Calculated properties

[PBEsol] In2GaAl3N6 (space group Cm), neutral Al interstitial, 36-atom cell: largest displacement of a host atom = 1.289 Å
[PBE+D3(BJ)] ordered In0.5Ga0.5S (space group P-6m2), point defect H_i⁰, 32-atom supercell: largest displacement of a host atom = 0.509 Å